Calculated properties

Within HISS, an O vacancy near the interface of GeO2 on Ge(110) (0.3 Å into the amorphous GeO2 from interface 1, at a site bonded to 2 Ge) (remark: one site in one model; one charge is only metastable; the carrier is trapped on other atoms nearby; the same calculation in HSE06 missed its lab check) is found to have an energy of the 0/-1 charge transition level above the valence-band maximum of germanium of 3.03 eV.